DFT results

Formula  Symmetry  Case  Theory  a-axis ρ₀λ figure of merit in the constant-mean-free-path approximation [×10⁻¹⁶ Ω m²]  b-axis ρ₀λ figure of merit in the constant-mean-free-path approximation [×10⁻¹⁶ Ω m²]  ρ₀λ product along c (constant mean free path approximation) [×10⁻¹⁶ Ω m²]  ρ0λ from the directionally averaged conductivity in the constant-mean-free-path approximation [×10⁻¹⁶ Ω m²]
Ni-Sn compound Ni3Sn  Pmmn  after r2SCAN structural relaxation, unit cell with a < c < b  DFT-PBEsol  8.68  12.8  9.64  10.1